Simulation summary

AlGaAs2(001) covered by HfGe2
functional: r2SCAN
γ_int: 0.00979 J m-2

Si(001) covered by Bi
functional: r2SCAN
γ_int: 0.647 J m-2

Cd2SeTe(001) covered by VSi2
functional: r2SCAN
γ_int: 1.46 J m-2

Ge(111) covered by PtSi
functional: r2SCAN
γ_int: 0.507 J m-2

InP(001) covered by Zr5Si3
functional: r2SCAN
γ_int: -0.381 J m-2

Tl on In2AsP(001)
functional: r2SCAN
γ_int: 0.654 J m-2

Si(111) covered by Pd
functional: r2SCAN
γ_int: -4.49 J m-2

Cr on CdTe(001)
functional: r2SCAN
γ_int: 1.80 J m-2

Tb on BP(001)
functional: r2SCAN
γ_int: -2.32 J m-2

ZnSe(110) covered by Pd2Si
functional: r2SCAN
γ_int: 1.31 J m-2

In on InAlP2(110)
functional: r2SCAN
γ_int: 0.410 J m-2

Cd2SeTe(110) covered by Mg
functional: r2SCAN
γ_int: -0.728 J m-2

W5Si3 on Si(111)
functional: r2SCAN
γ_int: 1.38 J m-2

Ge(110) covered by CoSi2
functional: r2SCAN
γ_int: 1.35 J m-2

Ge(110) covered by ScSi
functional: r2SCAN
γ_int: 0.226 J m-2

V3Ge on SiGe(001)
functional: r2SCAN
γ_int: 0.984 J m-2

Mg on Si(111)
functional: r2SCAN
γ_int: 0.419 J m-2

HfB2 on GaSb(110)
functional: r2SCAN
γ_int: 2.05 J m-2

Ge(110) covered by Zr2Si
functional: r2SCAN
γ_int: 0.317 J m-2

Si(111) covered by Ag
functional: r2SCAN
γ_int: 0.678 J m-2

CdZnTe2(110) covered by HfSi2
functional: r2SCAN
γ_int: 0.749 J m-2

BeTe(110) covered by Nb
functional: r2SCAN
γ_int: 0.349 J m-2

BeTe(110) covered by MoSi2
functional: r2SCAN
γ_int: 2.09 J m-2

BeTe(001) covered by Pb
functional: r2SCAN
γ_int: 0.399 J m-2